Formula & System & Theory & Calculated largest E$_g$ near the Fermi energy [eV] & Calculated E$_{gap}$ (HOMO-LUMO) [eV] \\
\hline
WSTe & sheet & hybrid DFT (HSE06) & 1.700 & 1.700 \\